Task: estimate the DFT-r2SCAN result for a (010) film of Al2Si2O7 (about 12 Å thick (on the ordered crystal's own axes), with Ga for the outermost Al).
Answer: conduction band minimum below the vacuum level 3.0 eV

Q: What does HISS give for a 2D slab of ordered GaTe0.25Se0.25S0.5 (Pm, No. 6) (3-layer) (remark: doubtful)?
A: The conduction band minimum below the vacuum level is 3.5 eV.

Task: estimate the r²SCAN+SOC result for a Cs2ZnSnTe4(100) slab (I-42m, No. 121) (slab thickness = 4.5 Å).
Answer: conduction band minimum below the vacuum level 3.4 eV

Q: What does DFT-HSE06 give for the (100) surface of Rb2NaZrOF5 (I4mm) (6.1 Å film)?
A: The conduction band minimum below the vacuum level is 1.5 eV.

Q: What does DFT-HSE06 give for a neutral Te vacancy (site 2 of 4) in a sheet of ReTe2 (36-atom cell) (remark: doubtful)?
A: The conduction band minimum below the vacuum level is 3.9 eV.

Task: estimate the DFT-PBEsol result for an ordered Mg0.5Cd0.5Te(110) slab (Pmc21, No. 26) (slab thickness = 11.9 Å).
Answer: conduction band minimum below the vacuum level 3.8 eV

Task: estimate the DFT-r2SCAN result for a Cd4AsSe2I(100) slab (I-42m, No. 121) (slab thickness = 6.2 Å).
Answer: conduction band minimum below the vacuum level 3.7 eV

Task: estimate the DFT-PBEsol result for a (10-11) film of SrO (about 15 Å thick, with Se for the outermost O).
Answer: conduction band minimum below the vacuum level 5.4 eV

Q: What does DFT-r2SCAN give for an ordered Ba0.5Ca0.5ZnGe(11-20) slab (P-3m1, No. 164) (slab thickness = 8.7 Å)?
A: The conduction band minimum below the vacuum level is 3.0 eV.

Task: estimate the DFT-r2SCAN result for an ordered Al0.8Ga0.2P0.6As0.4(010) slab (Cm, No. 8) (slab thickness = 3.9 Å).
Answer: conduction band minimum below the vacuum level 3.6 eV

Task: estimate the TM result for a thin (11-20)-oriented layer of SrCuAs (thickness: approx. 8 Å, indexing: ordered cell).
Answer: conduction band minimum below the vacuum level 3.1 eV

Task: estimate the DFT-r2SCAN result for a Cs2RuO2Cl4(100) slab (I4/mmm, No. 139) (slab thickness = 10.9 Å).
Answer: conduction band minimum below the vacuum level 5.3 eV

Task: estimate the DFT-r2SCAN result for an ordered Ga0.2Al0.8P0.8As0.2(010) slab (Cm, No. 8) (slab thickness = 3.9 Å).
Answer: conduction band minimum below the vacuum level 3.6 eV

Task: estimate the DFT-PBEsol result for the (010) surface of SrCuTaS4 (P21/m) (8.3 Å film).
Answer: conduction band minimum below the vacuum level 3.7 eV

Q: What does DFT-HSE06 give for an ordered Sn0.4Ge0.6S0.4Se0.6(010) slab (Cm, No. 8) (slab thickness = 5.9 Å)?
A: The conduction band minimum below the vacuum level is 3.9 eV.

Q: What does DFT-r2SCAN give for a RuPSe(010) slab (P21/c, No. 14) (slab thickness = 11.8 Å)?
A: The conduction band minimum below the vacuum level is 4.7 eV.